Simulation summary

r2SCAN+rVV10 gives a cubic LaZn (100)/defect chalcopyrite zinc aluminum telluride (100) junction (remark: this method failed a lab check: work of separation) a work of separation per unit area of 1.52 J/m^2.
r2SCAN+rVV10 predicts that a hexagonal cobalt (101̄1)/tetragonal cadmium tin arsenide (110) junction (remark: this method failed a lab check: work of separation) has a work of separation per unit area of 2.15 J/m^2.
r2SCAN+rVV10 gives Fm-3m Co2MnGe(110) on Fddd Sc2Se3(001) a minimum interfacial distance of 2.44 Å and an interface dipole of 0.309 eV.
r2SCAN+rVV10 with HSE06 band edges gives the tin monosulfide monolayer/ruthenium aluminide (110) interface (remark: this method failed a lab check: a barrier's change between two contacts, against spectra) an Ec − EF at the interface of 0.997 eV and an EF − Ev at the interface of 1.14 eV.
r2SCAN+rVV10 predicts that Fm-3m HgF2(110) on P4mm BaTiO3(100), fit 3 has a work of separation per unit area of 1.45 J/m^2, a minimum interfacial distance of 1.93 Å and an interface dipole of -0.106 eV.
r2SCAN+rVV10 gives the palladium disulfide monolayer/palladium ditelluride interface an ideal work of separation (unrelaxed) of 0.307 J/m^2, a sheet-to-surface distance of 3.12 Å, a contact work function of 4.80 eV and a vacuum level shift on adding the 2D layer of -0.0692 eV.
HSE06 + SOC gives In0.125Al0.625Ga0.25N/In0.25Ga0.75N on GaN(0001) a band offset CBM(second layer) − CBM(first layer) of -1.00 eV, a computed bandgap of the first layer of 3.82 eV and a computed bandgap of the second layer of 2.30 eV.
r2SCAN+rVV10 with HSE06 band edges gives Fm-3m Cu(111) on C2/m In2Ge2O7(010) (remark: this method failed a lab check: a barrier's change between two metals on one substrate) an Ec − EF at the interface of 0.715 eV and an EF − Ev at the interface of 3.16 eV.
r2SCAN+rVV10 gives a face-centered cubic palladium (100)/tetragonal Cs₂HgO₂ (001) junction (remark: this method failed a lab check: work of separation) a work of separation per unit area of 0.474 J/m^2.
r²SCAN predicts that orthorhombic Ni1 Sc1 Sn1 (Pnma, #62) has a magnetic moment per atom of 0.00 Bohr magnetons per atom.
r²SCAN predicts that amorphous SiO2/HfO2 with an oxide layer of 75% Mg and 25% Sm (remark: a learned potential made the glass) has a ΔVT of -0.572 V, an additional thickness of 1.84 Å and an energy per cation relative to the crystalline oxide of 0.034 eV.
r2SCAN+rVV10 gives a 3C-Ag (100)/orthorhombic potassium aurate (010) junction a minimum interfacial distance of 3.21 Å and an interface dipole of 1.68 eV.
r2SCAN with HSE06 band edges gives Fe5Si3 on Ge(001) an Ec − EF at the interface of 0.574 eV and an EF − Ev at the interface of 0.0790 eV.
r2SCAN+rVV10 gives a cubic cesium lead fluoride (100)/tetragonal Ca₂ZnN₂ (001) junction a work of separation per unit area of 1.18 J/m^2, a minimum interfacial distance of 2.21 Å and an interface dipole of 1.22 eV.
r2SCAN+rVV10 predicts that a face-centered cubic platinum (111)/cubic hafnium oxide (110) junction, coincidence cell 3 has a minimum interfacial distance of 2.07 Å and an interface dipole of 1.77 eV.
r2SCAN+rVV10 with HSE06 band edges predicts that a titanium dioxide (100) [P4₂/mnm]/tetragonal Ba₂ZrO₄ (001) heterostructure has a band offset VBM(film) − VBM(substrate) of -2.21 eV and a band offset CBM(film) − CBM(substrate) of -3.45 eV.